DFT results

Q: What does DFT (r2SCAN) give for tin-site titanium in A15 niobium stannide in No. 223 (on 1 of 8 sublattice sites)?
A: The electronic DOS in a window of about ±0.4 eV centered on the Fermi energy is 1.034 states/eV per atom.

Task: estimate the SCAN+rVV10 result for a neutral missing arsenic atom (9-fold site) in HfZrGe2As2 in No. 99 (periodic cell with 24 atoms).
Answer: electronic DOS in a window of about ±0.4 eV centered on the Fermi energy 0.363 states/eV per atom